r²SCAN+rVV10 gives the reaction O-H* + Ir(acac)3 → O-Ir(acac)2* + Hacac (Ir(acac)3 = tris(acetylacetonato)iridium) at a full inhibitor layer of (dimethylamino)trimethylsilane (bound by SiMe3(NMe2) + H* → SiC3H9* + C2H7N; 0.7 per nm²) on methylated amorphous SiO2 as a model for SiOCH, with 2.8 Si–CH3 nm⁻² and 1.4 OH nm⁻² (1.45 nm² surface unit cell) (remark: not checked against measurements; crowded by its periodic images; one patch of a glass that a learned potential made; the slab may have a lower form) an activation barrier (from the adsorbed state) of 2.44 eV. RPBE//r²SCAN+rVV10 gives the reaction GaCl3(g) + H* → GaCl2* + HCl(g) (exchange with a surface group; the two bonds swap partners) at a surface Si atom on H/Si(001)-(2×1) (surface cell area 2.36 nm²) (remark: not checked against measurements) an activation barrier (from the adsorbed state) of 1.26 eV, a transition-state energy (relative to the separated reactants) of 1.39 eV, a reverse barrier (from the adsorbed products) of 0.79 eV and an overall barrier (largest rise from any state to a later one, desorption included) of 1.39 eV.